{"formula": "a-InGaZnO4", "case": "In atom (with a share of the trapped electrons; neighbours O at 2.18, 2.19, 2.33, 2.35 and 2.49 Å; nearest metal In at 2.94 Å; 5.32 Å from the defect) at interstitial H (charge -1; as a hydroxyl; nearest metals Zn at 2.3 Å, Ga at 2.4 Å, Zn at 2.6 Å, Ga at 2.7 Å and Zn at 2.7 Å)", "xc": "DFT-r2SCAN", "remark": "a learned potential made the glass; the structure isn't a minimum in HSE06; it may ionize in a larger cell; metals trap two of the electrons, and in HSE06 such forms are almost never as stable as charge +1; includes a lasting rearrangement of the glass", "gain of s electrons in the atom's sphere (relative to the same atom without the defect)": 0.10}
{"formula": "amorphous In-Zn oxide (In:Zn = 1:3)", "case": "In atom (with a share of the trapped electrons; neighbours O at 2.20, 2.25, 2.26, 2.27 and 2.38 Å; nearest metal Zn at 2.72 Å; 2.13 Å from the defect) at an O vacancy holding one H (charge -1; as H on metal; the missing O was bonded to 1 In and 3 Zn; nearest metals Zn at 1.5 Å, Zn at 2.0 Å, Zn at 2.1 Å, In at 2.1 Å and In at 3.5 Å)", "xc": "DFT-r2SCAN", "remark": "a learned potential made the glass; it may ionize in a larger cell; metals trap two of the electrons, and in HSE06 such forms are almost never as stable as charge +1", "gain of s electrons in the atom's sphere (relative to the same atom without the defect)": 0.08}
{"formula": "a-In–Ga–Zn–O with cation ratio In:Ga:Zn = 5:1:6", "case": "In atom (with a share of the trapped electrons; neighbours O at 2.22, 2.27, 2.31 and 2.62 Å; nearest metal Zn at 2.91 Å; 2.6 Å from the defect) at an O vacancy holding one H (charge -1; as H on metal; the missing O was bonded to 4 In; nearest metals In at 1.7 Å, In at 2.2 Å, In at 2.3 Å, In at 2.6 Å and In at 3.7 Å)", "xc": "DFT-r2SCAN", "remark": "a learned potential made the glass; it may ionize in a larger cell; metals trap two of the electrons, and in HSE06 such forms are almost never as stable as charge +1", "gain of s electrons in the atom's sphere (relative to the same atom without the defect)": 0.27}
{"formula": "a-GaZnO (Ga:Zn = 1:5)", "case": "Zn atom (with a share of the trapped electrons; neighbours O at 1.95, 1.97 and 2.16 Å; nearest metal Zn at 2.55 Å; 1.59 Å from the defect) at an O vacancy (charge 0; the missing O was bonded to 4 Zn; nearest metals Zn at 1.6 Å, Zn at 1.7 Å, Zn at 1.7 Å, Zn at 1.9 Å and Zn at 3.7 Å)", "xc": "DFT-r2SCAN", "remark": "a learned potential made the glass", "gain of s electrons in the atom's sphere (relative to the same atom without the defect)": 0.05}
{"formula": "amorphous In-Ga-Zn oxide (In:Ga:Zn = 1:3:2)", "case": "In atom (with a share of the trapped electrons; neighbours O at 2.12, 2.15 and 2.23 Å; nearest metal Ga at 2.67 Å; 1.44 Å from the defect) at an O vacancy (charge 0; the missing O was bonded to 2 In, 1 Ga and 1 Zn; nearest metals In at 1.4 Å, Ga at 1.6 Å, In at 2.5 Å, Zn at 2.6 Å and Ga at 3.7 Å)", "xc": "DFT-r2SCAN", "remark": "a learned potential made the glass", "gain of s electrons in the atom's sphere (relative to the same atom without the defect)": 0.16}
{"formula": "amorphous In-Ga oxide (In:Ga = 3:1)", "case": "In atom (with a share of the trapped electrons; neighbours O at 2.15, 2.21, 2.32, 2.44 and 2.62 Å; nearest metal Ga at 2.66 Å; 1.79 Å from the defect) at an O vacancy (charge 0; the missing O was bonded to 3 In and 1 Ga; nearest metals Ga at 1.5 Å, In at 1.8 Å, In at 2.4 Å, In at 3.3 Å and Ga at 3.3 Å)", "xc": "DFT-r2SCAN", "remark": "a learned potential made the glass", "gain of s electrons in the atom's sphere (relative to the same atom without the defect)": 0.12}
{"formula": "a-In–Ga–Zn–O with cation ratio In:Ga:Zn = 1:2:1", "case": "Ga atom (with a share of the trapped electrons; neighbours O at 1.90, 1.99, 2.00 and 2.20 Å; nearest metal Zn at 2.45 Å; 2.6 Å from the defect) at interstitial H (charge -1; as a hydroxyl; nearest metals Ga at 2.5 Å, Ga at 2.6 Å, Ga at 2.6 Å, Ga at 2.6 Å and In at 2.6 Å)", "xc": "DFT-r2SCAN", "remark": "a learned potential made the glass; metals trap two of the electrons, and in HSE06 such forms are almost never as stable as charge +1", "gain of s electrons in the atom's sphere (relative to the same atom without the defect)": 0.08}
{"formula": "a-Ga2O3", "case": "Ga atom (with a share of the trapped electrons; neighbours O at 1.91, 1.95 and 2.01 Å; nearest metal Ga at 2.45 Å; 1.63 Å from the defect) at an O vacancy holding one H (charge -1; as H on metal; the missing O was bonded to 3 Ga; nearest metals Ga at 1.1 Å, Ga at 1.6 Å, Ga at 2.5 Å, Ga at 3.1 Å and Ga at 3.4 Å)", "xc": "DFT-r2SCAN", "remark": "a learned potential made the glass; metals trap two of the electrons, and in HSE06 such forms are almost never as stable as charge +1", "gain of s electrons in the atom's sphere (relative to the same atom without the defect)": 0.13}
{"formula": "a-In–Ga–Zn–O with cation ratio In:Ga:Zn = 3:2:1", "case": "In atom (with a share of the trapped electrons; neighbours O at 2.13, 2.16, 2.16, 2.29 and 2.30 Å; nearest metal Zn at 2.89 Å; 2.92 Å from the defect) at an O vacancy holding one H (charge -1; as H on metal; the missing O was bonded to 2 In and 2 Ga; nearest metals In at 2.0 Å, In at 2.3 Å, Ga at 2.3 Å, Ga at 2.3 Å and In at 2.9 Å)", "xc": "DFT-r2SCAN", "remark": "a learned potential made the glass; it may ionize in a larger cell; metals trap two of the electrons, and in HSE06 such forms are almost never as stable as charge +1", "gain of s electrons in the atom's sphere (relative to the same atom without the defect)": 0.06}
{"formula": "a-In–Ga–Zn–O with cation ratio In:Ga:Zn = 4:2:3", "case": "Ga atom (with a share of the trapped electrons; neighbours O at 1.87, 1.90 and 1.97 Å; nearest metal In at 2.65 Å; 1.51 Å from the defect) at an O vacancy (charge 0; the missing O was bonded to 1 In and 2 Ga; nearest metals Ga at 1.5 Å, In at 1.7 Å, Ga at 2.9 Å, In at 3.0 Å and Zn at 3.2 Å)", "xc": "DFT-r2SCAN", "remark": "a learned potential made the glass", "gain of s electrons in the atom's sphere (relative to the same atom without the defect)": 0.09}
{"formula": "a-In–Ga–Zn–O with cation ratio In:Ga:Zn = 2:1:2", "case": "Zn atom (with a share of the trapped electrons; neighbours O at 1.97, 2.02 and 2.19 Å; nearest metal Ga at 2.55 Å; 1.58 Å from the defect) at an O vacancy (charge 0; the missing O was bonded to 1 In, 1 Ga and 1 Zn; nearest metals Ga at 1.5 Å, Zn at 1.6 Å, In at 2.2 Å, Zn at 3.3 Å and Zn at 3.4 Å)", "xc": "DFT-r2SCAN", "remark": "a learned potential made the glass", "gain of s electrons in the atom's sphere (relative to the same atom without the defect)": 0.06}
{"formula": "amorphous In-Ga-Zn oxide (In:Ga:Zn = 1:4:1)", "case": "Ga atom (with a share of the trapped electrons; neighbours O at 1.94, 2.01, 2.06 and 2.10 Å; nearest metal Ga at 2.44 Å; 1.48 Å from the defect) at an O vacancy holding one H (charge -1; as H on metal; the missing O was bonded to 3 Ga; nearest metals Ga at 1.5 Å, Ga at 1.6 Å, Ga at 2.1 Å, Ga at 2.7 Å and Ga at 3.4 Å)", "xc": "DFT-r2SCAN", "remark": "a learned potential made the glass; metals trap two of the electrons, and in HSE06 such forms are almost never as stable as charge +1", "gain of s electrons in the atom's sphere (relative to the same atom without the defect)": 0.13}
{"formula": "a-InZnO (In:Zn = 1:5)", "case": "Zn atom (with a share of the trapped electrons; neighbours O at 1.94, 1.94 and 2.03 Å; nearest metal In at 2.68 Å; 1.68 Å from the defect) at an O vacancy (charge 0; the missing O was bonded to 1 In and 4 Zn; nearest metals Zn at 1.7 Å, Zn at 1.7 Å, In at 2.3 Å, Zn at 2.3 Å and Zn at 2.4 Å)", "xc": "DFT-r2SCAN", "remark": "a learned potential made the glass; it may ionize in a larger cell", "gain of s electrons in the atom's sphere (relative to the same atom without the defect)": 0.05}
{"formula": "a-In–Ga–Zn–O with cation ratio In:Ga:Zn = 1:3:6", "case": "Zn atom (with a share of the trapped electrons; neighbours O at 1.99, 2.00 and 2.00 Å; nearest metal In at 2.59 Å; 4.65 Å from the defect) at interstitial H (charge -1; as a hydroxyl; nearest metals Zn at 2.4 Å, Zn at 2.7 Å, In at 2.7 Å, In at 2.7 Å and In at 2.8 Å)", "xc": "DFT-r2SCAN", "remark": "a learned potential made the glass; metals trap two of the electrons, and in HSE06 such forms are almost never as stable as charge +1; includes a lasting rearrangement of the glass", "gain of s electrons in the atom's sphere (relative to the same atom without the defect)": 0.06}
{"formula": "a-GaZnO (Ga:Zn = 5:1)", "case": "Ga atom (with a share of the trapped electrons; neighbours O at 1.89, 1.90, 1.95 and 2.10 Å; nearest metal Ga at 2.38 Å; 1.45 Å from the defect) at an O vacancy holding one H (charge -1; as H on metal; the missing O was bonded to 2 Ga and 2 Zn; nearest metals Ga at 1.4 Å, Ga at 1.7 Å, Ga at 2.1 Å, Ga at 3.0 Å and Ga at 3.6 Å)", "xc": "DFT-r2SCAN", "remark": "a learned potential made the glass; metals trap two of the electrons, and in HSE06 such forms are almost never as stable as charge +1", "gain of s electrons in the atom's sphere (relative to the same atom without the defect)": 0.09}
{"formula": "amorphous In-Ga-Zn oxide (In:Ga:Zn = 5:1:3)", "case": "In atom (with a share of the trapped electrons; neighbours O at 2.11, 2.16, 2.25 and 2.41 Å; nearest metal In at 2.87 Å; 3.38 Å from the defect) at interstitial H (charge -1; as a hydroxyl; nearest metals Zn at 2.6 Å, In at 2.8 Å, In at 2.9 Å, In at 3.1 Å and In at 3.1 Å)", "xc": "DFT-r2SCAN", "remark": "a learned potential made the glass; metals trap two of the electrons, and in HSE06 such forms are almost never as stable as charge +1; includes a lasting rearrangement of the glass", "gain of s electrons in the atom's sphere (relative to the same atom without the defect)": 0.10}
{"formula": "a-InZnO (In:Zn = 1:2)", "case": "In atom (with a share of the trapped electrons; neighbours O at 2.07, 2.11, 2.26 and 2.33 Å; nearest metal In at 3.05 Å; 2.78 Å from the defect) at interstitial H (charge -1; as a hydroxyl; nearest metals Zn at 2.4 Å, Zn at 2.5 Å, In at 2.6 Å, In at 2.6 Å and In at 2.8 Å)", "xc": "DFT-r2SCAN", "remark": "a learned potential made the glass; it may ionize in a larger cell; metals trap two of the electrons, and in HSE06 such forms are almost never as stable as charge +1; includes a lasting rearrangement of the glass", "gain of s electrons in the atom's sphere (relative to the same atom without the defect)": 0.07}
{"formula": "a-In–Ga–Zn–O with cation ratio In:Ga:Zn = 2:1:1", "case": "Ga atom (with a share of the trapped electrons; neighbours O at 1.81, 1.85 and 1.93 Å; nearest metal In at 2.67 Å; 1.91 Å from the defect) at an O vacancy (charge 0; the missing O was bonded to 3 In and 1 Ga; nearest metals In at 1.8 Å, Ga at 1.9 Å, In at 2.6 Å, In at 3.4 Å and In at 3.6 Å)", "xc": "DFT-r2SCAN", "remark": "a learned potential made the glass", "gain of s electrons in the atom's sphere (relative to the same atom without the defect)": 0.06}
{"formula": "a-InZnO (In:Zn = 2:1)", "case": "In atom (with a share of the trapped electrons; neighbours O at 2.14, 2.26, 2.27 and 2.40 Å; nearest metal In at 2.94 Å; 3.17 Å from the defect) at interstitial H (charge -1; as a hydroxyl; nearest metals In at 2.6 Å, Zn at 2.7 Å, In at 2.7 Å, In at 2.7 Å and Zn at 2.8 Å)", "xc": "DFT-r2SCAN", "remark": "a learned potential made the glass; it may ionize in a larger cell; metals trap two of the electrons, and in HSE06 such forms are almost never as stable as charge +1", "gain of s electrons in the atom's sphere (relative to the same atom without the defect)": 0.16}